Calculations on the recoil ejection of F from the surface of Si(111) with one Si-Cl bond per outermost atom, of which 7.8 per nm² are converted to Si-F (one trajectory with 6.741 eV imparted along the outward normal to the topmost atom, F, held to the surface by 1 F-Si bond, 1.15 nm² surface cell at 0 K) with r2SCAN molecular dynamics yield a height gained by the fluorine atom after 6.85 fs of 0.53 Å, a height gained by the fluorine atom after 15.34 fs of 1.06 Å, a height gained by the fluorine atom after 26.68 fs of 1.59 Å, a height gained by the fluorine atom after 39.22 fs of 2.03 Å and a height gained by the fluorine atom after 58.15 fs of 2.54 Å.
With r2SCAN molecular dynamics, we obtain for the recoil ejection of F from the surface of initially clean Ru(0001) surface with F at a coverage of 4.0 × 10¹⁴ cm⁻² (single trajectory, F bonded to 3 Ru atoms of the slab and 0.01 Å lower than the highest atom, given 4.32 eV of kinetic energy along the outward normal, 0.76 nm² supercell, T = 0 K) (remark: the fragment may still share charge with the slab where its flight was stopped) a height gained by the fluorine atom after 8.33 fs of 0.53 Å, a height gained by the fluorine atom after 18.15 fs of 1.06 Å, a height gained by the fluorine atom after 28.22 fs of 1.50 Å, a height gained by the fluorine atom after 43.21 fs of 2.03 Å and a height gained by the fluorine atom after 60.78 fs of 2.57 Å.